DFT results

formula  system  functional  remark  quadrupole interaction constant C_Q of the ⁷¹Ga nucleus [MHz]
InGaZnO4 in the amorphous phase  Ga atom (bonded to 4 O; 3.95 Å from the defect) at an O vacancy holding one H (charge +1; as H on metal; the missing O was bonded to 1 Ga and 2 Zn; nearest metals Zn at 1.9 Å, Zn at 2.1 Å, Ga at 2.1 Å, Zn at 2.8 Å and In at 3.3 Å)  LAK on r2SCAN geometries  such values missed their lab check; a learned potential made the glass; includes a lasting rearrangement of the glass  -14.0